First-principles data

With transition-state theory on rev-vdW-DF2//r²SCAN+rVV10, we obtain for acetylacetone (enol) adsorbed on hydroxylated monoclinic ZrO2(-111), with 4.5 bridging OH per nm² (1.33 nm² cell) (remark: not checked against measurements) a Arrhenius activation energy of molecular desorption (250 °C) of 0.91 eV, a log10 of the rate constant of molecular desorption in s⁻¹ (150 °C) of 7.6, a log10 of the rate constant of molecular desorption in s⁻¹ (250 °C) of 9.7, a log10 of the rate constant of molecular desorption in s⁻¹ (350 °C) of 11.1 and a log10 of the rate constant of molecular desorption in s⁻¹ (450 °C) of 12.0. Calculations on Zn at the Σ9 (221)[1-10] symmetric tilt grain boundary in fcc Cu (most stable site, one solute atom per 0.77 nm²) with r2SCAN meta-GGA yield a shortest Zn-Cu distance from the solute of 2.49 Å, a Bader charge of the Zn solute of 0.24 e and a Voronoi volume of the Zn solute of 12.4 Å³.